Calculated properties

amorphous InGaZnO4 of low density (5.24 g/cm³), Zn atom (bonded to 5 O; 3.95 Å from the defect) at an O vacancy holding two H (charge 0; as two H on metals; the missing O was bonded to 2 In and 2 Zn; nearest metals In at 1.9 Å, In at 2.2 Å, Zn at 2.3 Å, Zn at 2.3 Å and Ga at 3.4 Å) by r2SCAN (remark: not checked against measurements; a learned potential made the glass; with the core hole its sign may differ) -> initial-state Zn 1s binding-energy shift (relative to its element's mean in the defect-free film) 0.07 eV, initial-state Zn 1s binding-energy shift (relative to the same atom without the defect) 0.07 eV